DFT results

When NiSi2(111) (Fm-3m) (d_slab = 6.2 Å) is calculated with PBE (remark: doubtful: it includes the strain energy of another functional's geometry), the surface formation energy is 1.0 J/m2.
We ran r2SCAN+D3(BJ)-ATM on the (11-20) surface of Ga3Al2P4As (R3m) (7.9 Å film) and found that its VBM depth below vacuum is 5.7 eV.
When the (110) surface plane of galena (PbS) (d_slab = 4.2 Å) is calculated with PBEsol, the VBM depth below vacuum is 4.7 eV. Experiment gives PbS (Fm-3m) an ionisation energy of 5 eV (photoemission threshold).
When a P-on-Ge substitution (site 1 of 3) in GeSi3 (Pm) (substitution level 1/6) is calculated with PBE, the calculated largest gap near E_F is 0.312 eV and the calculated energy gap between occupied and unoccupied states is 0.000 eV.
When Bi3SbSe3Te3 (Cm) is calculated with PBE+D3(BJ), the volume per atom is 31 Å^3/atom.
We ran PBEsol on AuInSn(0001) (R-3m) (d_slab = 22.9 Å) and found that its surface formation energy is 0.5 J/m2.
We ran PBE on PbSi2Ge3 (I-4m2) (remark: doubtful) and found that its DOS near E_F (about ±0.2 eV) is 0.073 states/eV per atom.
When a free-standing 2D crystal of BiSbTe3 (P2/m) (1-layer) is calculated with PBE+D3, the VBM depth below vacuum is 5.0 eV.
We ran revPBE on a free-standing 2D crystal of 3R-MoS2 (R3m) (2 ML) (remark: doubtful) and found that its electron affinity (EA) is 4.1 eV. As measured, MoS2 (P63/mmc) has an electron affinity of 4 eV.
When the (100) surface of ZrNiGe2 (Pmn21) (3.9 Å film) is calculated with PBE, the DOS near E_F (about ±0.2 eV) is 0.626 states/eV per atom.
We ran LDA on the neutral N self-interstitial in VMoN2 (P-6m2) (calculated in a cell of 32 atoms) and found that its DOS near E_F (about ±0.4 eV) is 0.470 states/eV per atom.
We ran PET-MAD-S 1.6 (machine-learned potential) on wurtzite AlAs(11-20) (d_slab = 16.0 Å) and found that its surface formation energy is 0.8 J/m2.
When AgCu6(001) (C2/m) (d_slab = 5.7 Å) is calculated with r2SCAN, the work function φ is 4.4 eV.
When Ba2HfZrO6 (P4/mmm) is calculated with r2SCAN, the lattice parameter a is 4.184 Å and the lattice parameter c is 8.371 Å.
When a neutral Co vacancy defect in Ti3Co3Ge2Si (P3) (supercell size: 27 atoms, reference: pure elements) is calculated with r2SCAN, the formation energy E_f is 1.6 eV.
When Ta3WC4 (Pm-3m) is calculated with PBEsol (remark: doubtful), the DOS near E_F (about ±0.4 eV) is 0.355 states/eV per atom.
When Li4C2SO5 (C2) is calculated with PBEsol (remark: doubtful), the conduction-band effective mass is 1.82 m_0.
We ran PBEsol on a neutral Cu vacancy defect in Cu2InAlO4 (R-3m) (supercell size: 32 atoms, reference: pure elements) and found that its formation energy E_f is 1.2 eV.
We ran PBE on a Mg-on-Al substitution in YAlO3 (R32) (substitution level 1/8) and found that its calculated largest gap near E_F is 4.163 eV and its calculated energy gap between occupied and unoccupied states is 0.000 eV.
We ran PET-OMat-S (machine-learned potential) on CdI2-type FeBr2 (P-3m1) (remark: doubtful: it includes the strain energy of another functional's geometry) and found that its E_f is -0.6 eV per atom. Experiment gives FeBr2 (P-3m1) a formation enthalpy of -250 kJ/mol, or -0.864 eV/atom (trigonal).
When CuCrS2(11-20) (R3m) (d_slab = 3.5 Å) is calculated with LDA, the work function φ is 5.0 eV.
We ran PBEsol on Ni2AuSn(001) (Cmcm) (d_slab = 4.3 Å) and found that its work function φ is 4.7 eV.
When the neutral N self-interstitial in HfZrTiN3 (P3m1) (+1.5% biaxial strain in the (0001) plane, 24-atom supercell) is calculated with PBEsol, the DOS near E_F (about ±0.4 eV) is 0.322 states/eV per atom.
We ran RPBE on Al5N2P2As(11-20) (R3m) (d_slab = 7.1 Å) and found that its calculated min. direct gap is 1.518 eV.
When the neutral In self-interstitial in In5P4Sb (Cm) (calculated in a cell of 30 atoms) is calculated with PBE, the maximum atomic displacement in the host lattice is 0.290 Å.
We ran PBE on 1H-CaAlSi (P-6m2) (remark: doubtful: it includes the strain energy of another functional's geometry) and found that its E_f is -0.4 eV per atom.
When an Au-on-Ni substitution (16-fold site) in C15b ZrNi5 (substitution level 1/20) is calculated with PBEsol, the largest single-site spin moment (m_max) is 0.104 μ_B.
When a Ta-on-Zr substitution in ZrAgCu4 (F-43m) (substitution level 1/4) is calculated with PET-OMAD-S (machine-learned potential), the energy of substitution is 1.4 eV.
When In2GaAlN4(010) (Cm) (d_slab = 5.0 Å) is calculated with BLYP (remark: doubtful: it includes the strain energy of another functional's geometry), the surface formation energy is 1.4 J/m2.
We ran WC on AlB2-type ZrB2(11-20) (d_slab = 9.4 Å) (remark: doubtful: the k-mesh, or the interpolation on it, may be too coarse) and found that its DOS near E_F (about ±0.2 eV) is 0.433 states/eV per atom.
We ran EAM (force field) on Co3Ag (Pm-3m) and found that its bulk modulus B is 160 GPa.
We ran PBE on neutral Nb on the Ti site in ZrTiNbN3 (I4mm) (-1% biaxial strain in the (001) plane, 30-atom supercell) and found that its average displacement of first-nearest-neighbor atoms away from the defect site is 0.053 Å and its maximum atomic displacement in the host lattice is 0.091 Å.